crystal & symmetry & system & functional & result \\
\hline
ordered Ge$_{0.25}$Si$_{0.75}$ & P$\bar{4}$m2 & yttrium atom occupying a germanium lattice site (Y$_\text{Ge}$), atomically ordered alloy & DFT-r2SCAN & minimum Y–Si interatomic distance in charge state 0 2.75 Å; Y displacement from the ideal lattice site, charge state 0 0.92 Å; minimum Y–Si interatomic distance in charge state -1 2.77 Å; Y displacement from the ideal lattice site, charge state -1 0.96 Å \\
4H-SiC & P63mc & Y on C's site, on the 2a site with 4 Si neighbours at a mean 1.89 Å & DFT-HSE06 & minimum Y–Si interatomic distance in charge state +2 2.36 Å; Y displacement from the ideal lattice site, charge state +2 0.98 Å; minimum Y–Si interatomic distance in charge state +1 2.36 Å; Y displacement from the ideal lattice site, charge state +1 0.96 Å; minimum Y–C interatomic distance in charge state -1 2.41 Å; Y displacement from the ideal lattice site, charge state -1 0.94 Å \\